DFT results

Zn3PdLa [Cmcm] | r²SCAN | magnitude of CQ(Pd) 214 MHz | highest nuclear quadrupole resonance frequency of palladium 62.9 MHz
CdK2RbH5 [I4/mcm] | r²SCAN | magnitude of CQ(K) 2.20 MHz | highest nuclear quadrupole resonance frequency of potassium 1.11 MHz | Cd-site Vzz -3.49 ×10²¹ V/m² | electric field gradient asymmetry η at the cadmium nucleus 0.00
Al3PtRhNiZr3 [P-6] | r²SCAN | magnitude of CQ(Al) 3.23 MHz | highest nuclear quadrupole resonance frequency of aluminum 0.880 MHz
Mn3Zr3Ge2Si [P-62m] | r²SCAN | magnitude of CQ(Mn) 8.26 MHz | highest nuclear quadrupole resonance frequency of manganese 2.43 MHz | Ge-site Vzz -3.49 ×10²¹ V/m² | electric field gradient asymmetry η at the germanium nucleus 0.00 | magnitude of CQ(Ge) 16.5 MHz | highest nuclear quadrupole resonance frequency of germanium 2.76 MHz
Ag15Ca2Sr2 [R-3m] | r²SCAN | magnitude of CQ(Ca) 3.88 MHz | highest nuclear quadrupole resonance frequency of calcium 0.831 MHz
Sc2Fe3Ga4 [Fmmm] | r²SCAN | magnitude of CQ(Ga) 31.3 MHz | highest nuclear quadrupole resonance frequency of gallium 16.6 MHz
RhMoNbTa [P4mm] | r²SCAN | magnitude of CQ(Nb) 10.7 MHz | highest nuclear quadrupole resonance frequency of niobium 1.79 MHz | Mo-site Vzz 5.55 ×10²¹ V/m² | electric field gradient asymmetry η at the molybdenum nucleus 0.00 | magnitude of CQ(Mo) 2.95 MHz | highest nuclear quadrupole resonance frequency of molybdenum 0.886 MHz
Co2ScBC [Cmcm] | r²SCAN | magnitude of CQ(Co) 53.8 MHz | highest nuclear quadrupole resonance frequency of cobalt 10.9 MHz | B-site Vzz 0.71 ×10²¹ V/m² | electric field gradient asymmetry η at the boron nucleus 0.06 | magnitude of CQ(B) 0.694 MHz | highest nuclear quadrupole resonance frequency of boron 0.347 MHz
CaSbS2I [C2/m] | r2SCAN+rVV10 | magnitude of CQ(I) 209 MHz | highest nuclear quadrupole resonance frequency of iodine 61.9 MHz
Al4ZnTi4 [I4/mmm] | r²SCAN | magnitude of CQ(Zn) 9.89 MHz | highest nuclear quadrupole resonance frequency of zinc 2.97 MHz | Al-site Vzz 1.83 ×10²¹ V/m² | electric field gradient asymmetry η at the aluminum nucleus 0.88 | magnitude of CQ(Al) 6.47 MHz | highest nuclear quadrupole resonance frequency of aluminum 1.75 MHz
GaTaP2O12S [Cc] | r²SCAN | magnitude of CQ(Ta) 1147 MHz | highest nuclear quadrupole resonance frequency of tantalum 237 MHz | S-site Vzz -2.89 ×10²¹ V/m² | electric field gradient asymmetry η at the sulfur nucleus 0.33 | magnitude of CQ(S) 4.84 MHz | highest nuclear quadrupole resonance frequency of sulfur 2.46 MHz
GaIn3Au4Sr2 [P-4m2] | r²SCAN | magnitude of CQ(Ga) 8.98 MHz | highest nuclear quadrupole resonance frequency of gallium 4.49 MHz
ZrGaBa2Se5 [Cmc21] | r2SCAN+rVV10 | magnitude of CQ(Zr) 6.67 MHz | highest nuclear quadrupole resonance frequency of zirconium 1.98 MHz
MnNb2Si3 [P63/mmc] | r²SCAN | magnitude of CQ(Mn) 34.2 MHz | highest nuclear quadrupole resonance frequency of manganese 10.3 MHz | Si-site Vzz -3.93 ×10²¹ V/m² | electric field gradient asymmetry η at the silicon nucleus 0.12
silver thioarsenate (Ag3AsS4) [I-42m] | r²SCAN | magnitude of CQ(S) 33.9 MHz | highest nuclear quadrupole resonance frequency of sulfur 17.0 MHz
In6Pd3Ba2 [P-62m] | r²SCAN | magnitude of CQ(Pd) 108 MHz | highest nuclear quadrupole resonance frequency of palladium 32.5 MHz